Calculated properties

[AM05] cubic perovskite LaAlO3 (remark: doubtful): orientationally averaged effective hole mass (harmonic average) = 0.891 m0
[HISS] La2Pd2Pt2AgGa3 [I2_12_12_1] (remark: doubtful: it includes the strain energy of another functional's geometry): mixing enthalpy with respect to P-4m2 La2Pd4AgGa3 and P-4m2 La2Pt4AgGa3 = -4.656 meV atom⁻¹
[SG4] Cu6InO8Cl [Fm-3m]: DOS near EF (about ±0.4 eV) = 0.476 states/eV per atom
[TASK] AlNbO4 [P2/c], (001) surface, 12.2 Å film: valence band maximum below the vacuum level = 6.85 eV
[LDA] ordered PtSn0.25Ge0.75Se [P1] (remark: doubtful: it includes the strain energy of another functional's geometry): mixing enthalpy with respect to Pca21 PtSnSe and Pca21 PtGeSe = 16.04 meV atom⁻¹
[HSE06] chalcopyrite CuGaTe2 [I-42d], Zr-on-Ga substitution (Zr_Ga), 1 in 8 (remark: doubtful): computed width of the largest electronic gap close to EF = 0.807 eV; vs measured: undoped CuGaTe2 (chalcopyrite, I-42d): band gap 1.24 eV (direct)
[r2SCAN] ordered InAs0.8Sb0.2 [Cm], neutral In self-interstitial (In_i), 30-atom cell, from the pure elements (remark: doubtful): defect formation enthalpy ΔHf = 2.54 eV
[PBEsol] CaZn3Ge2 [C2/m], (100) surface, 7.2 Å film: γ_surf = 0.85 J m⁻²
[LDA] Ca2MnBr6 [C2/m]: magnetic moment = 0.56 μB per atom
[r2SCAN] ordered In0.75Al0.25As [P-4m2], neutral antisite In on the As sublattice (In_As) (next to 2 Al and 2 In), 32-atom cell (remark: doubtful): net spin magnetic moment per cell = 0.222 μB, maximum atom-resolved spin moment = 0.033 μB
[HSEsol] MoNiP [Pnma]: DOS near EF (about ±0.4 eV) = 0.463 states/eV per atom
[PBEsol] ordered AcOBr0.25Cl0.75 [I4mm]: cell volume per atom = 21.2 A^3/atom
[LDA] Pt3Cu4Al [R3m]: DOS near EF (about ±0.4 eV) = 0.554 states/eV per atom
[PBEsol] Ga13CN [R3m]: K0 = 73 GPa
[BLYP] Nb2AuC [R3m], (11-20) surface, 7.8 Å film (remark: doubtful: it includes the strain energy of another functional's geometry): γ_surf = 1.81 J m⁻²
[HSE06] Nb13Rh3 [Amm2], neutral Nb-site vacancy (V_Nb) (site 7 of 7), 32-atom cell: DOS near EF (about ±0.4 eV) = 0.693 states/eV per atom
[LAK] W2RuB2 [P4/mbm], neutral Ru-on-W antisite, 30-atom cell: DOS near EF (about ±0.4 eV) = 0.470 states/eV per atom
[HLE16] Mg5ZnO6 [P-4m2], (110) surface, 7.9 Å film: valence band maximum below the vacuum level = 6.36 eV
[SCAN+rVV10] MgGaAlSe3Te [P1] (remark: doubtful: the cell isn't fully relaxed): formation energy = -0.88 eV atom⁻¹
[PBEsol] YB6 [Pm-3m], Dy-on-Y substitution (Dy_Y), 1 in 8: DOS near EF (about ±0.4 eV) = 0.192 states/eV per atom, spin polarization near the Fermi level = -38.20 %, net spin magnetic moment per cell = 4.481 μB, maximum atom-resolved spin moment = 4.479 μB
[PET-OMat-S (machine-learned potential)] CoNiCu2 [R3m] (remark: without LO-TO splitting): highest Γ-point phonon frequency = 283 cm^-1
[r2SCAN+SOC] TaNbMo6 [P4/mmm], neutral Ta-on-Nb antisite, 32-atom cell: DOS near EF (about ±0.4 eV) = 0.489 states/eV per atom
[v2-sregTM] MoSi2-type Au2Al, Ag-on-Al substitution (Ag_Al), 1 in 9: DOS near EF (about ±0.4 eV) = 0.253 states/eV per atom
[r2SCAN] ordered Zn0.5Cd0.25Hg0.25As2 [C222]: average distance d_avg from Hg to the 4 nearest atoms = 2.753 Å